DFT results

Task: estimate the rVV10 result for vanadium on the Nb site in ReNbS4 (P-1, No. 2) (sublattice concentration 1/6) (remark: doubtful: the cells may differ in a second way, such as a distortion that only some of them made, so their differences needn't come from the stated change).
Answer: energy of substitution 0.4 eV

Task: estimate the r2SCAN meta-GGA result for the (11-20) surface of LiNbO3-type ULiO3 (5.4 Å thick).
Answer: VBM depth below vacuum 4.2 eV

Q: What does DD-RSH-CAM give for a neutral B vacancy (V_B) in HgB2SnO6 (R-3, No. 148) (supercell size: 40 atoms)?
A: The calculated E_LUMO − E_HOMO is 4.396 eV, the net spin magnetisation per cell is 3 μB and the maximum atom-resolved spin moment is 0.814 μB.

Q: What does rev-vdW-DF2 give for a sheet of ZrGeSSe3 (Cmc21) (2 layers)?
A: The electron affinity χ is 4.3 eV.

Task: estimate the HSE06 hybrid DFT result for the (010) surface of Cu2ZnSiS3Te (Cm) (7.5 Å film).
Answer: surface formation energy 0.4 J m-2

Q: What does evGW0@r2SCAN give for Sn3Si2GeN8 (Cm)?
A: The calculated VBM–CBM gap is 2.4 eV.

Q: What does r2SCAN+D3(BJ) give for a neutral Cl vacancy (V_Cl) in Li2TeCl6 (P-31m, No. 162) (supercell size: 27 atoms)?
A: The mean outward relaxation of the nearest neighbours around the defect is 0.105 angstrom and the maximum change in position of a host atom is 0.266 angstrom.

Task: estimate the SOGGA result for Fe on the Co site (Fe_Co) in Pt4Co (I4/mmm, No. 139) (sublattice concentration 1/5).
Answer: electronic DOS in a window of about ±0.4 eV centered on the Fermi energy 1.251 states/eV per atom, spin polarisation of the electronic states near the Fermi level -13.82 %, net spin magnetisation per cell 15.32 μB and maximum atom-resolved spin moment 3.046 μB